Computed values

crystal	case	functional	remark	result
α-cristobalite SiO2(101) with 4.9 Cl per nm²	reaction MoCl5 → MoCl4(Cl)* + Cl* (in which the surface's Si-Cl bond parts, with what it took from the surface in brackets), 1.63 nm² cell	rev-vdW-DF2//r2SCAN+rVV10	not checked against measurements	reaction energy (from the separated reactants to the adsorbed products) -0.35 eV
bare Cu(111)	reaction Ru(C6H6)(chd) → C12H13Ru* + H* (by C-H scission; Ru(C6H6)(chd) = (benzene)(1,3-cyclohexadiene)ruthenium), 0.88 nm² cell, gas at 10 Pa	transition-state theory on rev-vdW-DF2//r2SCAN+rVV10	this method missed its lab check on sticking probabilities; assumes that the H is carried off	log10 of the net rate per site in s⁻¹, ignoring competing reactions (150 °C) -2.7; log10 of the net rate per site in s⁻¹, ignoring competing reactions (250 °C) -2.3; log10 of the net rate per site in s⁻¹, ignoring competing reactions (350 °C) -2.0; log10 of the net rate per site in s⁻¹, ignoring competing reactions (450 °C) -1.7
clean TiC(100) surface	reaction [C4H9S]* + Ru(tmm)(CO)3 → [C4H9S]Ru(tmm)(CO)2* + CO (Ru(tmm)(CO)3 = tricarbonyl(trimethylenemethane)ruthenium) at a full inhibitor layer of butanethiol (bound by BuSH → C4H9S* + H*; 2.5 per nm²), cell footprint 1.21 nm²	rev-vdW-DF2//r2SCAN+rVV10	not checked against measurements	reaction energy (from the separated reactants to the adsorbed products) -0.28 eV; reaction energy (from the separated reactants to the separated products) 0.48 eV
amorphous HfO2 with 6.7 OH/nm²	reaction O-H* + Hf(NMe2)4 → O-Hf(NMe2)3* + HNMe2 (Hf(NMe2)4 = tetrakis(dimethylamido)hafnium) at a full inhibitor layer of benzoic acid (bound by PhCOOH + OH* → C7H5O2* + H2O; 5.0 per nm²), less one molecule per cell,, 1.19 nm² supercell, gas pressure 10 Pa	transition-state theory on HSE06-D3(BJ)//r2SCAN+rVV10	not checked against measurements; a higher saddle may lie on the way; a surface atom is drawn up, over an unknown barrier; an unconfirmed saddle; includes a rearrangement of the surface; one patch of a glass that a learned potential made; other bonds change too; the inhibitors move aside, over an unknown barrier; with estimated vibrations	log10 of the net rate per site in s⁻¹, ignoring competing reactions (150 °C) -32.2; log10 of the net rate per site in s⁻¹, ignoring competing reactions (250 °C) -27.1; log10 of the net rate per site in s⁻¹, ignoring competing reactions (350 °C) -23.6
clean TiN(100) surface	reaction [C5H4N]* + Mo(CO)6 → [C5H4N]Mo(CO)5* + CO at a full inhibitor layer of pyridine (bound by pyridine → C5H4N* + ½ H2; 4.5 per nm²), 1.78 nm² supercell, gas pressure 10 Pa	transition-state theory on rev-vdW-DF2//r2SCAN+rVV10	not checked against measurements; from a constrained structure, not a true saddle; its electronic state is in doubt; the final products' energy is unknown; with estimated vibrations	log10 of the net rate per site in s⁻¹, ignoring competing reactions (150 °C) -64.6; log10 of the net rate per site in s⁻¹, ignoring competing reactions (250 °C) -52.6; log10 of the net rate per site in s⁻¹, ignoring competing reactions (350 °C) -44.4
a-WO3 surface (4.1 OH nm⁻²) representing the native oxide of tungsten	reaction Ru(chd)(CO)3 → C9H7O3Ru* + H* (by C-H scission; Ru(chd)(CO)3 = tricarbonyl(1,3-cyclohexadiene)ruthenium), cell footprint 1.46 nm²	HSE06-D3(BJ)//r2SCAN+rVV10	not checked against measurements; one patch of a glass that a learned potential made; the product isn't quite the equation's	reaction energy (from the separated reactants to the adsorbed products) 0.47 eV
bare Ru(0001)	reaction [C4H7O]* + HfCp2Me2 → Me* + [C4H7O]Hf(C5H5)2Me* (HfCp2Me2 = bis(cyclopentadienyl)dimethylhafnium) at a full inhibitor layer of butanal (bound by butanal → C4H7O* + ½ H2; 3.8 per nm²), 1.57 nm² cell	r2SCAN+rVV10	not checked against measurements	transition-state energy (relative to the separated reactants) 0.17 eV; activation barrier (from the adsorbed state) 0.90 eV; reaction energy (from the separated reactants to the adsorbed products) -0.85 eV
wurtzite CoO(0001) with 5.7 bridging OH per nm² (a model of cobalt's native oxide)	reaction O-H* + Ru(EtCp)2 → O-Ru(EtCp)* + EtCpH (Ru(EtCp)2 = bis(ethylcyclopentadienyl)ruthenium) at a full inhibitor layer of 3-hexyne (bound by hexyne + H* → C6H11*; 2.8 per nm²), less one molecule per cell,, 1.40 nm² cell, gas at 10 Pa	transition-state theory on r2SCAN+rVV10	not checked against measurements; with estimated vibrations	log10 of the prefactor of the reaction from the adsorbed state in s⁻¹ (250 °C) 13.3; log10 of the rate constant of the reaction from the adsorbed state in s⁻¹ (250 °C) -12.7
Ge(100)-(2×1):H with one H per dimer atom	reaction Ge-H* + MoOCl4 → Ge-MoOCl3* + HCl, cell footprint 1.28 nm²	rev-vdW-DF2//r2SCAN+rVV10	r2SCAN+rVV10 missed its lab check on barriers; the path was followed in a higher electronic state	transition-state energy (relative to the separated reactants) 0.05 eV
bare (110) face of tungsten	reaction C3H7O* → C3H7* + O* at a full inhibitor layer of isopropanol (bound by iPrOH → C3H7O* + ½ H2; 4.0 per nm²), cell footprint 1.48 nm²	transition-state theory on r2SCAN+rVV10	this method missed its lab check on layers' densities and losses; a higher saddle may lie on the way; an unconfirmed saddle; an upper limit; its electronic state is in doubt; the loss may only thin the layer; the product can fall back, so it assumes a further step that takes 1 s; the products may lie far above their lowest places; with estimated vibrations	log10 of the net rate per site in s⁻¹, ignoring competing reactions (150 °C) 6.0; log10 of the net rate per site in s⁻¹, ignoring competing reactions (250 °C) 7.4; log10 of the net rate per site in s⁻¹, ignoring competing reactions (350 °C) 6.8; log10 of the net rate per site in s⁻¹, ignoring competing reactions (450 °C) 5.8
amorphous Ta2O5 with 4.7 OH/nm²	reaction O-H* + MoCl5 → O-MoCl4* + HCl at a full inhibitor layer of butanethiol (bound by BuSH + OH* → C4H9S* + H2O; 3.1 per nm²), 1.27 nm² supercell, gas pressure 10 Pa	transition-state theory on optB88-vdW//r2SCAN+rVV10	not checked against measurements; from a constrained structure, not a true saddle; one patch of a glass that a learned potential made; other bonds change too; the reference layer relaxed to a lower form; the slab has a lower form; with estimated vibrations	log10 of the net rate per site in s⁻¹, ignoring competing reactions (250 °C) 0.4
bare Mo(110)	reaction Si(NCO)4 → Si(NCO)3* + NCO* at a full inhibitor layer of butanethiol (bound by BuSH → C4H9S* + ½ H2; 5.9 per nm²), 1.54 nm² cell	optB88-vdW//r2SCAN+rVV10	not checked against measurements; the inhibitors move aside, over an unknown barrier	reaction energy (from the separated reactants to the adsorbed products) 0.17 eV
amorphous Al2O3 with 7.2 × 10¹⁴ F atoms/cm²	tetrakis(ethylmethylamido)hafnium adsorbed, cell footprint 2.22 nm²	transition-state theory on HSE06-D3(BJ)//r2SCAN+rVV10	not checked against measurements; includes a rearrangement of the surface; one patch of a glass that a learned potential made; the slab has a lower form	Arrhenius activation energy of molecular desorption (250 °C) 2.79 eV; log10 of the rate constant of molecular desorption in s⁻¹ (150 °C) -8.9; log10 of the rate constant of molecular desorption in s⁻¹ (250 °C) -2.5; log10 of the rate constant of molecular desorption in s⁻¹ (350 °C) 1.7; log10 of the rate constant of molecular desorption in s⁻¹ (450 °C) 4.8
β-Si3N4(0001) surface with 6.0 Cl atoms and 6.0 NH groups per nm²	reaction Cl* + RuO4 → RuO4Cl* (bound by one of its O in the place of that Cl), 1.50 nm² supercell, gas pressure 10 Pa	transition-state theory on optB88-vdW//r2SCAN+rVV10	r2SCAN+rVV10 missed its lab check on sticking probabilities; a lower path may exist; the product can fall back, so it assumes a further step that takes 1 s	log10 of the net rate per site in s⁻¹, ignoring competing reactions (150 °C) -16.9; log10 of the net rate per site in s⁻¹, ignoring competing reactions (250 °C) -13.8; log10 of the net rate per site in s⁻¹, ignoring competing reactions (350 °C) -13.0; log10 of the net rate per site in s⁻¹, ignoring competing reactions (450 °C) -12.8
Cu2O(100) with 5.6 bridging OH per nm² (a model of copper's native oxide), carrying the product of O-H* + WCl5 → O-WCl4* + HCl	H2 adsorbed, 1.43 nm² cell, gas at 10 Pa	transition-state theory on optB88-vdW//r2SCAN+rVV10	not checked against measurements	log10 of the equilibrium fractional coverage by the intact molecule, ignoring reactions (250 °C) -10.7